DFT results

According to PET-MAD-S 1.6 (machine-learned potential), MgZn2O3 (space group Cmc21) (under biaxial strain of +3% in the (001) plane, other dimensions fixed) has an energy relative to the unstrained cell of 20.20 meV/atom and a mean in-plane stress, positive in tension of 8.563 GPa.
At the DFT (PBE) level, Sn3Ge2C9 (space group R3m) shows a volume of 12.2 Å³/atom.
According to revPBE, La3YO6 (space group P3m1) (-2% [1-100] uniaxial strain) (remark: doubtful) has a hole mass (harmonic mean over directions) of 2.140 m_e.
According to DFT (PBEsol), Ta3VSe10 (space group Cm) has a shortest distance from Se to its first shell of neighbours of 2.314 Å and a longest distance from Se to its first shell of neighbours of 2.572 Å.